ωB97M-V/SMD//B3LYP-D4 gives H₃O⁺-assisted cleavage of the Al–O bond by HF in water for the Al(OH)F(H₂O)-OAl(OH)₂(H₂O) cluster model of Al₂O₃ (3 further explicit waters, etchant at 1 mol/L, its parts already together, a path on which the metal first binds the new group) (remark: this method missed its lab check; includes the metal's uptake of water; the metal may hold too few waters; forms with a further bridge, which can be much lower, were left out) a complexation free energy at 25 °C (reactant complex minus separated reactants) of -84.1 kJ/mol, a Gibbs energy of activation for TS1 measured from the separated reactants (Al-F formation and H transfer, 25 °C) of -30.5 kJ/mol, a ΔG(separated reactants → intermediate) at 25 °C, with the bond still intact and a new ligand other than water on the metal of -98.7 kJ/mol, a ΔG_TS2 relative to the free reactants (Al-O breaking, T = 25 °C) of -48.5 kJ/mol and a Gibbs free energy change from the separated reactants to the product complex at 25 °C of -73.5 kJ/mol. ωB97M-V/C-PCM//B3LYP-D4 predicts that the wet-etch step in which HF₂⁻(aq) breaks the Si-Si bond of SiH₂(OH)-Si(SiH₃)₂GeH₃ (cluster model of SiGe) (3 further explicit waters, etchant at 1 mol/L, associative path) (remark: this method missed its lab check) has a complexation free energy at 25 °C (reactant complex minus separated reactants) of 27.6 kJ/mol, a G(first intermediate, adduct) − G(separated reactants) at 25 °C of 65.7 kJ/mol, a Gibbs energy of the second transition state relative to the separated reactants (Si-F forms, Si-O breaks and H transfer, 25 °C) of 91.0 kJ/mol, a free energy of intermediate 2 (an adduct) with respect to the isolated reactants at 25 °C of 23.3 kJ/mol, a Gibbs energy of the third transition state relative to the separated reactants (Si-Si breaks and H transfer, 25 °C) of 40.9 kJ/mol and a Gibbs free energy change ΔG from the free reactants to the 3rd intermediate (bond broken, central atom bearing a new group) at 25 °C of 13.3 kJ/mol. ωB97M-V/SMD//B3LYP-D4 predicts that the aqueous oxidation of the Si-Si bond of SiF-Si under the dimer of a nine-atom cage cut from Si(100) and capped with H (a cluster model of silicon) by HO2⁻ (3 further explicit waters, etchant at 1 mol/L, multistep oxidation) (remark: this method missed its lab check) has a complexation free energy at 25 °C (reactant complex minus separated reactants) of 20.1 kJ/mol, a free energy of the Si–O bond-forming transition state TS1 relative to the isolated reactants at 25 °C of 21.0 kJ/mol, a ΔGIM relative to the sum of the isolated reactants (adduct intermediate, T = 25 °C) of -20.8 kJ/mol, a G(TS2) − G(separated reactants) at 25 °C (TS2: Si–O formation, Si–Si and O–O cleavage) of -5.8 kJ/mol and a Gibbs free energy change from the separated reactants to the product complex at 25 °C of -529.7 kJ/mol. LC-ωPBE-D3(BJ)/SMD//B3LYP-D4 predicts that the aqueous cleavage of the Ta-O bond of TaO(OH)2-OTaO(OH)2 (a cluster model of Ta2O5) by NH2OH (by its O) (3 further explicit waters, etchant at 1 mol/L, a path on which the metal first binds the new group) (remark: this method missed its lab check; includes the metal's uptake of water; the metal may hold too few waters; forms with a further bridge, which can be much lower, were left out) has a complexation free energy at 25 °C (reactant complex minus separated reactants) of -59.7 kJ/mol, a Gibbs energy of activation for TS1 measured from the separated reactants (Ta-O formation and H transfer, 25 °C) of -45.3 kJ/mol, a G_rel of the 1st intermediate (intact bond, new metal-bound group other than H2O, T = 25 °C, referenced to separated reactants) of -85.6 kJ/mol, a G_rel of the 2nd TS (H transfer, 25 °C, reference: reactants at infinite separation) of -64.6 kJ/mol, a Gibbs energy of the 2nd intermediate with respect to the infinitely separated reactants at 25 °C (bond retained, new group other than water coordinated to the metal) of -64.8 kJ/mol and a relative Gibbs energy of TS3 (Ta-O scission, 25 °C, separated reactants = 0) of -31.5 kJ/mol.